Calculated properties

At the AM05 level, Ti3ZrO (space group Pm-3m) shows a calculated band-gap energy of 0.00 eV.

At the HISS level, the (100) surface of LaNiGe3 (space group I4mm) (4.4 Å thick) shows a calculated band-gap energy of 0.00 eV.

At the HSE level, the (010) surface of aluminum(III) oxide (space group C2/c) (8.6 Å thick) shows a calculated band-gap energy of 5.23 eV. In the lab, bulk Al2O3 (α, R-3c) shows a band gap of 8.8 eV (300 K).

At the GW (G₀W₀@r²SCAN) level, Ga8S8TeSe3 (space group Pmm2) shows a calculated band-gap energy of 3.72 eV.

At the r²SCAN level, RaSr2NiO5 (space group Immm) shows a calculated band-gap energy of 0.00 eV.

At the HSE level, the (110) surface of Mg3VRh4 (space group P4/mmm) (4.3 Å film) shows a calculated band-gap energy of 0.00 eV.

At the r²SCAN level, the (110) surface of CrMnAl2 (space group P4mm) (8.2 Å film) shows a calculated band-gap energy of 0.00 eV.

According to HSE, the (110) surface of HfZrCSi (space group P4/mmm) (5.0 Å film) has a calculated band-gap energy of 0.00 eV.

At the HSE level, permingeatite (Cu3SbSe4) (remark: doubtful: the result may owe much to the strain of another method's geometry) shows a calculated band-gap energy of 0.00 eV. Experiment gives it a band gap of 0.31 eV (300 K, reported gaps scatter widely, probably defects, absorption).

At the HSE level, the (010) surface of Mg2Pb2Se3Te (space group P1) (10.4 Å thick) (remark: doubtful: the cell's symmetry or starting geometry may have kept it from a lower structure) shows a calculated band-gap energy of 1.61 eV.

At the GGA-PBEsol level, a (10-10)-oriented film of Y3PSe2 (~14 Å thick ({211} of the parent cubic lattice), outermost Y replaced by La) shows a calculated band-gap energy of 0.00 eV.

According to HSE, TmPd2Si2 (space group I4/mmm) has a calculated band-gap energy of 0.00 eV.

At the HISS level, the (010) surface of CsTlCu2Cl4 (space group I222) (7.9 Å thick) shows a calculated band-gap energy of 5.14 eV.

According to HSE12s, La2Ni3Pd4 (space group Fmmm) has a calculated band-gap energy of 0.00 eV.

At the GGA-PBEsol level, Ba2UMnS6 (space group Fm-3m) (remark: doubtful: the gap is so narrow that the bands may be crossed or inverted) shows a calculated band-gap energy of 0.13 eV.

At the TASK level, the (110) surface of Mo2RhNi (space group Pmmm) (6.6 Å film) shows a calculated band-gap energy of 0.00 eV.

At the r²SCAN level, Y8FeGa2 (space group C2/m) shows a calculated band-gap energy of 0.00 eV.

According to GGA-PBEsol, the (001) surface of Ir2Rh (space group I4/mmm) (11.4 Å film) has a calculated band-gap energy of 0.00 eV.

According to r²SCAN, the (11-20) surface of BaLa2Pt (space group R-3m) (4.2 Å thick) has a calculated band-gap energy of 0.00 eV.

According to HSE, the (001) surface of CrSbSe (space group P213) (6.3 Å thick) has a calculated band-gap energy of 0.38 eV.

At the r²SCAN+SOC level, the (001) surface of La2AsSe (space group I41/amd) (9.1 Å thick) shows a calculated band-gap energy of 0.00 eV.

According to HSE, the (11-20) surface of WRuNiSi3 (space group R3m) (5.8 Å thick) has a calculated band-gap energy of 0.00 eV.

At the DFT-LDA level, Mg4MoW3N8 (space group Imm2) shows a calculated band-gap energy of 0.79 eV.

At the HSE level, Ga3As2N (space group Cmc21) shows a calculated band-gap energy of 1.57 eV.

According to HSE, Li2CdSiS3Te (space group Cm) has a calculated band-gap energy of 2.71 eV.

At the HSE03 level, the (100) surface of LiBa2AlS4 (space group P21/m) (13.7 Å film) shows a calculated band-gap energy of 2.67 eV.

At the HSE06+D3(BJ) level, Hf2Zr2SnS10 (space group C2/m) shows a calculated band-gap energy of 1.44 eV.

At the HSE level, Cu4Cd2SiGeSe4Te4 (space group P1) shows a calculated band-gap energy of 1.02 eV.

According to DFT-LDA, Os2B3 (space group P63/mmc) has a calculated band-gap energy of 0.00 eV.

According to HSE03, a (001)-oriented film of CoNi2 (approximately 10 Å thick, with Si on the outermost Ni sites) has a calculated band-gap energy of 0.00 eV.

At the GGA-PBEsol level, HfZr2Fe2Co7 (space group C2) shows a calculated band-gap energy of 0.00 eV.

At the HSE level, the (11-20) surface of potassium iododichloride (space group P63/mmc) (5.0 Å thick) shows a calculated band-gap energy of 3.62 eV.